DFT results

AuAg2Ta3 (C2/m) by PET-OMat-S (machine-learned potential) → K0 167 GPa
Al2STe2 (Imm2) by HISS → K0 25 GPa
ordered BeZn0.5Cd0.5Te2 (Pc) by SevenNet-0 (machine-learned potential) → K0 47 GPa
YHfCu (P4/nmm) by DFT (PBEsol) → K0 84 GPa
NiRhAl3 (Cmcm) by hybrid DFT (HSE06) → K0 164 GPa
Al3V2 (C2/m) by DFT (PBEsol) → K0 136 GPa
Zn2BeMgS4 (P3m1) by SevenNet-0 (machine-learned potential) → K0 67 GPa
half-Heusler PtScSb (F-43m) by DFT (PBEsol) → K0 126 GPa
MgCdAg2Sc2Te6 (P1) by DFT (r2SCAN) → K0 40 GPa
PbCuSeTe (Amm2) by r2SCAN+rVV10 → K0 52 GPa
AgAu4Ni (P4/mmm) by DFT (PBEsol) → K0 169 GPa
Ba2YAuO6 (Fm-3m) by optPBE-vdW → K0 127 GPa
AuAg4Ca (R3m) by PET-OMAD-S (machine-learned potential) → K0 88 GPa
ZnBeS2 (I-42d) by DFT (PBEsol) → K0 88 GPa
ordered Zn0.5Cd0.5AlI4 (P1) by SevenNet-l3i5+D3(BJ) (machine-learned potential) → K0 10 GPa
Al4NP2As (Pmm2) by GFN1-xTB (tight binding) → K0 73 GPa
TiHf2Zr3Ge2Si (Amm2) by DFT (PBEsol) → K0 139 GPa
V3Ti (P4/mmm) by DFT (PBEsol) → K0 170 GPa
ScLiSSe (P3m1) by DFT (PBEsol) → K0 51 GPa
Li3Sr3P2Sb (P-62m) by vdW-DF2 → K0 37 GPa
Zn3BeS2Se2 (Amm2) by PET-OMAD-S (machine-learned potential) → K0 72 GPa
ordered Cs1.5K0.5AuAs0.5P0.5 (Pm) by PET-MAD-S 1.6 (machine-learned potential) → K0 19 GPa
La6SbPSe4 (C2/m) by PET-OMat-S (machine-learned potential) → K0 63 GPa
Ru2MoHf3 (P4/mmm) by DFT (PBEsol) → K0 199 GPa
ordered ZnSn0.5Ge0.5Bi2 (I-4) by SevenNet-l3i5 (machine-learned potential) → K0 36 GPa
Ni5Sb (Cmmm) by PET-OMat-S (machine-learned potential) → K0 181 GPa
TiMoNiAl (F-43m) by PET-OMat-S (machine-learned potential) → K0 155 GPa
AuPdPt10 (C2/m) by PET-OMat-S (machine-learned potential) → K0 230 GPa
AlAu5Cd (P4/mmm) by PET-OMat-S (machine-learned potential) → K0 107 GPa
PbCaSO6 (P312) by DFT (PBEsol) → K0 105 GPa
MoAs2 (C2/m), started as C2 by PET-OMAD-S (machine-learned potential) → K0 144 GPa
Be2Zn3S3Se2 (R3m) by DFT (PBEsol) → K0 78 GPa